DFT results

Task: estimate the PBE result for vanadium iron nickel boride (V2Fe12Ni9B6) (Fm-3m, no. 225).
Answer: magnetic moment 0.62 μB per atom